Simulation summary

the cadmium beryllium selenide Cd₃BeSe₄ (#215) was studied in HSE06 with spin-orbit coupling where it matters, averaged at 300 K, over all directions, where its avg. mh* at the HSE06 level equals 1.18 m_e. CaCuO2 (Cmcm) (carriers: holes) was studied in HSE06 with spin-orbit coupling where it matters, averaged at 300 K (remark: without spin-orbit coupling), where its avg. mh* at the HSE06 level equals 1.10 m_e. Within HSE06 with spin-orbit coupling where it matters, averaged at 300 K, over all directions, the silver mercury vanadium oxide Ag₃HgVO₄ (#1) (carriers: holes) is found to have an avg. mh* at the HSE06 level of 0.75 m_e. Within HSE06 with spin-orbit coupling where it matters, averaged at 300 K, CaPbSe2 (R-3m) is found to have an avg. mh* at the HSE06 level of 0.27 m_e.